Computed values

[PBEsol] tantalum selenide (TaSe₂), 2D form (remark: doubtful): electronic density of states near the Fermi level (within about 0.4 eV) = 0.638 states/eV per atom
[LDA] C3 N4 Ti7 (space group R3m, no. 160), Zr on the Ti site (site 6 of 7), doped with 4.76% zirconium: electronic density of states near the Fermi level (within about 0.4 eV) = 0.311 states/eV per atom
[PBE] hafnium zirconium titanium nitride (HfZrTiN₃) (space group P3m1, no. 156), neutral N vacancy defect (next to 3 Ti and 3 Zr), periodic cell with 24 atoms: electronic density of states near the Fermi level (within about 0.4 eV) = 0.384 states/eV per atom
[PBEsol] ordered Ta₀.₈Nb₀.₂C (space group R3̄m, no. 166), Cl on the C site (site 2 of 3), substitution level 1/20: electronic density of states near the Fermi level (within about 0.4 eV) = 0.324 states/eV per atom
[r2SCAN] hafnium zirconium nitride (HfZr₂N₃) (space group Cm, no. 8): electronic density of states near the Fermi level (within about 0.4 eV) = 0.245 states/eV per atom
[PBEsol] platinum palladium germanide (PtPdGe₂) (space group Pmn2₁, no. 31), (100) slab, 5.5 Å thick film: electronic density of states near the Fermi level (within about 0.4 eV) = 0.483 states/eV per atom
[r2SCAN] Ti2TaVSi4 (space group Pmm2), neutral Si-on-Ti antisite (next to 8 Si and 4 V), 32-atom cell: electronic density of states near the Fermi level (within about 0.4 eV) = 0.521 states/eV per atom
[PBEsol] B8 AlAs(112̄0) surface, 9.4 Å thick film: electronic density of states near the Fermi level (within about 0.4 eV) = 0.252 states/eV per atom
[r2SCAN+SOC] ordered Ta₀.₅Nb₀.₅P (space group Cm, no. 8): electronic density of states near the Fermi level (within about 0.4 eV) = 0.182 states/eV per atom
[GFN1-xTB (tight binding)] C1 Ge2 Si1 (space group P4̄m2, no. 115), neutral C-on-Si antisite, periodic cell with 32 atoms: electronic density of states near the Fermi level (within about 0.4 eV) = 0.095 states/eV per atom
[rSCAN] ordered Hf₀.₁₂₅Zr₀.₈₇₅N (space group I4/mmm, no. 139), Sn on the Zr site (site 3 of 3), doped with 14.3% tin: electronic density of states near the Fermi level (within about 0.4 eV) = 0.303 states/eV per atom
[r2SCAN] TaNbCo₃Cu₃ intermetallic (space group P6̄m2, no. 187): electronic density of states near the Fermi level (within about 0.4 eV) = 0.706 states/eV per atom